According to PET-OMat-S (machine-learned potential), In4PAsSb2 in Pmm2 has a B0 of 43 GPa.
At the GGA-PBEsol level, Mo3Nb2Si in #65 shows a B0 of 231 GPa.
At the MACE-MPA-0+D3(BJ) (machine-learned potential) level, Cl6IrNaRb2 in #225 shows a B0 of 25 GPa.
At the GGA-PBEsol level, KHg2BSe2S2 in Pmn21 shows a B0 of 40 GPa.
At the GGA-PBEsol level, KOSbSr2 in #123 shows a B0 of 46 GPa.
According to GGA-PBEsol, Ag2I4Se in #87 has a B0 of 12 GPa.
According to SOGGA, CSi6Sn in #6 has a B0 of 98 GPa.
At the PET-OMAD-S (machine-learned potential) level, Al3AsP2 in #156 shows a B0 of 78 GPa.
At the GGA-PBEsol level, GaTl2Zr in #139 shows a B0 of 85 GPa.
At the PET-OMAD-S (machine-learned potential) level, ordered MgSnP0.5As1.5 in #5 shows a B0 of 52 GPa.
At the GGA-PBEsol level, MoTaTiW in #6 shows a B0 of 224 GPa.
At the r²SCAN level, FeKO6Sc2 in #148 shows a B0 of 108 GPa.
According to GGA-PBEsol, SbSeY2 in #123 has a B0 of 74 GPa.
At the HSE level, YScAu2Ge2 in P3m1 shows a B0 of 107 GPa.
At the PET-OMAD-S (machine-learned potential) level, chalcopyrite CuInSe2 in I-42d shows a B0 of 60 GPa. In the lab, it shows a bulk modulus of 62 GPa (chalcopyrite).
According to MACE-MPA-0 (machine-learned potential), K2SeSO5 in P1 has a B0 of 12 GPa.
At the rVV10 level, AlBiIS4Sb in #8 shows a B0 of 31 GPa.
According to SG4, Al3Hf2W in #166 has a B0 of 153 GPa.
At the PET-OMAD-S (machine-learned potential) level, ordered AgAlSe0.5S1.5 in #5 shows a B0 of 67 GPa.
At the GGA-PBEsol level, Al4AsSb3 in P3m1 shows a B0 of 57 GPa.
According to PET-MAD-S 1.6 (machine-learned potential), ordered CdSn0.5Ge0.5N2 in #82 has a B0 of 144 GPa.
According to SevenNet-l3i5 (machine-learned potential), AgCsTe in #194 has a B0 of 19 GPa.
At the GGA-PBEsol level, Au5Rh3Ti4 in #12 shows a B0 of 189 GPa.
According to PET-MAD-S 1.6 (machine-learned potential), AlBaCuZn in #160 has a B0 of 48 GPa.
At the MACE-MPA-0 (machine-learned potential) level, ordered Ta0.75Nb0.25AsSe in #6 (remark: doubtful: it relaxed to a cell whose proportions differ from the given one's by over 8%) shows a B0 of 113 GPa.
At the PET-OMAD-S (machine-learned potential) level, SbInTe2 in R-3m shows a B0 of 34 GPa.
At the GGA-PBEsol level, GaNbO4 in Cmcm shows a B0 of 88 GPa.
According to SevenNet-0 (machine-learned potential), Ca2Rh3Co2B4 in Fmmm has a B0 of 156 GPa.
At the SevenNet-0 (machine-learned potential) level, CuIr2Nb in #123 shows a B0 of 268 GPa.
At the rev-vdW-DF2 level, S2SnZn in #160 shows a B0 of 27 GPa.
According to PET-MAD-S 1.6 (machine-learned potential), Ni4O3Se in #121 has a B0 of 171 GPa.
According to HSE, TaPt2Cu in Pmmm has a B0 of 242 GPa.